First-principles data

We ran DFT (r2SCAN) on Mg diffusion by exchange with a vacancy in tantalum carbide Ta₂C in P3̄m1 (occupying the Ta lattice site, associated with a missing Ta atom) (remark: this method missed its lab check) and found that its Q at fixed vacancy concentration is 3.01 eV. When the reaction AlMe3 → AlMe2* + Me* (dissociative adsorption) on unpassivated Pt(111) surface (surface cell area 1.07 nm²) is calculated with r²SCAN+rVV10 (remark: its electronic state is in doubt; other bonds change too; the saddle covers only a later part of the step), the d(Al–C) at the TS (bond cleaved) is 2.86 Å and the lower limit of the transition-state imaginary frequency is 88 1/cm. When an O atom (bonded to 1 In and 2 Ga; 2.32 Å from the defect) at interstitial H (charge -1; as a hydroxyl; nearest metals In at 2.4 Å, Ga at 2.4 Å, In at 2.6 Å, In at 2.6 Å and In at 3.1 Å) in indium gallium oxide (amorphous, 2 In per 1 Ga) is calculated with HSE06 on r²SCAN geometries (remark: such values missed their lab check; a learned potential made the glass; metals trap two of the electrons, and in HSE06 such forms are almost never as stable as charge +1; includes a lasting rearrangement of the glass), the electric quadrupole coupling constant C_Q of the O-17 nucleus is 6.05 MHz. We ran r²SCAN+rVV10 on an F atom (in ClF2; bonded to Cl, and to Zn of the surface) of reacted ClF3 (split into ClF2 (on O and Zn) and F (on Zn)) on (0001)-oriented wurtzite-phase ZnO, surface-hydroxylated to 5.6 bridging OH groups/nm² (surface coverage 0.92 nm⁻²) (remark: the slab has an unscreened polarization field; other products may be lower) and found that its d(F–Cl) is 1.97 Å, its distance from adsorbate F to the bonded surface Zn atom is 2.09 Å and its height above the topmost non-hydrogen atom of the adsorbate-free surface is 0.8 Å. When the deposition of solid Ir from one IrH(PF₃)₄(g) and 4 N₂O(g), releasing 4 POF₃(g), 1/2 H₂(g) and 4 N₂(g) is calculated with r²SCAN+rVV10//rev-vdW-DF2 (remark: this method missed its lab check, putting depositions too far uphill), the ΔE_rxn (electronic) is -11.12 eV, the reaction free energy ΔG(T = 200 °C, pi = 1 bar for each gas) is -13.67 eV, the reaction free energy ΔG(T = 300 °C, pi = 1 bar for each gas) is -14.14 eV and the reaction free energy ΔG(T = 400 °C, pi = 1 bar for each gas) is -14.61 eV. When a surface Cu atom (bonded to 9 Cu, and to N of the adsorbate; 0.1 Å above the adsorbate-free surface's top heavy atom; one of 2 alike) beside intact adsorbed tBuNHNH2 on Cu(111) (clean surface) (surface coverage 1.14 nm⁻²) is calculated with RPBE ΔSCF on r²SCAN+rVV10 geometries (remark: its lab check passed, but had no case like this), the EB(Cu 2p3/2) (EF = 0, calibrated to one experimental line) is 932.52 eV and the Cu 2p3/2 core-level shift with respect to the substrate line is -0.29 eV. When gaseous LaBr3 (name: lanthanum tribromide) is calculated with binary-encounter-Bethe (BEB) theory on G0W0 levels//ωB97X-D3(BJ) (remark: not checked against measurements), the total electron-impact ionization cross section at 100 eV is 17.2 Å², the total electron-impact ionization cross section at 200 eV is 12.7 Å², the total electron-impact ionization cross section at 500 eV is 7.09 Å² and the total electron-impact ionization cross section at 1000 eV is 4.20 Å². When a Zn atom (neighbours O at 1.92, 1.98 and 1.99 Å; H at 1.63 Å; nearest metal In at 3.15 Å; 1.63 Å from the defect) at interstitial H (charge -1; as H on metal; nearest metals Zn at 1.6 Å, In at 1.9 Å, In at 2.3 Å, Zn at 3.0 Å and Zn at 3.5 Å) in amorphous In-Ga-Zn oxide (In:Ga:Zn = 3:1:1) is calculated with HSE06 ΔSCF on r²SCAN geometries (remark: not checked against measurements; a learned potential made the glass; usually not the lowest form at this charge; without the cell's charged background, about 0.2 eV higher per unit of positive charge), the Zn 2p XPS binding energy shift vs. the mean over Zn atoms in the defect-free film is 0.11 eV. When an O atom (bonded to 3 Zn; 3.62 Å from the defect) at interstitial H (charge +1; as a hydroxyl; nearest metals Zn at 2.4 Å, Ga at 2.4 Å, Ga at 2.5 Å, Zn at 2.6 Å and Ga at 2.7 Å) in gallium zinc oxide (amorphous, 2 Ga per 1 Zn) is calculated with DFT (r2SCAN) (remark: not checked against measurements; a learned potential made the glass; without the cell's charged background, about 0.2 eV higher per unit of positive charge; with the core hole its sign may differ), the initial-state O 1s binding energy relative to the average for oxygen in the defect-free film is -0.79 eV and the change in the atom's initial-state O 1s binding energy on introducing the defect is 0.30 eV. When an O atom (bonded to 3 In and 1 Zn; 1.86 Å from the defect) at an O vacancy (charge +2; the missing O was bonded to 2 In and 2 Zn; nearest metals In at 2.1 Å, Zn at 2.4 Å, In at 2.6 Å, Zn at 2.8 Å and Zn at 2.8 Å) in amorphous In-Ga-Zn oxide (In:Ga:Zn = 5:1:3) is calculated with HSE06 on r²SCAN geometries (remark: such values missed their lab check; a learned potential made the glass; includes a lasting rearrangement of the glass), the electric quadrupole coupling constant C_Q of the O-17 nucleus is 2.66 MHz. When Al-terminated NiAl(100) with one Al atom in the surface plane replaced by S is calculated with r²SCAN+rVV10 on rescaled rev-vdW-DF2 geometries (remark: the same calculation in rev-vdW-DF2 missed its lab check on pure metals; the clean slab may be magnetic; metastable, as the impurity lies over 1 eV lower away from the site), the incorporation energy of S in place of Al (vs. gaseous H₂S less H₂ for S, crystalline Al for the removed atom) is 0.28 eV. When a top La atom (originally bonded to 8 Cl) carrying 2 I (the surface has 2 Cl fewer) on LaCl₃(101̄0) slab (surface unit cell of 1.96 nm²) is calculated with r²SCAN+rVV10, the Bader net atomic charge (NAC) of La is 2.07 e, the total ligand charge from Bader analysis is -1.23 e, the displacement of the La atom toward the vacuum is 0.03 Å, the shortest bond distance from the La atom to the surface is 2.91 Å and the Nb(La–surface), remaining is 6.